Calculated properties

* Be₂Zn₂STe₃ (Pmm2), pressure: 0.5 GPa: GGA-PBEsol harmonic average of the effective mass of holes over crystal directions 0.283 m_0, 50th-percentile optical transition energy 5.005 eV
* Sr₃NiO₄ (Pm-3m), constrained to the Sr₃PbO₄ lattice: r²SCAN+rVV10 harmonic average of the effective mass of holes over crystal directions 0.947 m_0, largest on-site spin moment 1.641 μ_B